First-principles data

With transition-state theory on r2SCAN+rVV10, we obtain for the reaction O-[C5H13O2Si]* + Mo(NtBu)2(NMe2)2 → O-Mo(NtBu)2(NMe2)* + [C5H13O2Si]NMe2 (Mo(NtBu)2(NMe2)2 = bis(tert-butylimido)bis(dimethylamido)molybdenum) at a full inhibitor layer of trimethoxy(propyl)silane (bound by Si(nPr)(OMe)3 + H* → SiC5H13O2* + CH4O; 2.8 per nm²) on amorphous SiO2 with 4.1 OH per nm² (1.45 nm² cell, gas at 10 Pa) (remark: not checked against measurements; from a constrained structure, not a true saddle; one patch of a glass that a learned potential made; the final products' energy is unknown; the slab has a lower form; with estimated vibrations) a log10 of the net rate per site in s⁻¹, ignoring competing reactions (150 °C) of -55.8, a log10 of the net rate per site in s⁻¹, ignoring competing reactions (250 °C) of -46.7 and a log10 of the net rate per site in s⁻¹, ignoring competing reactions (350 °C) of -40.5.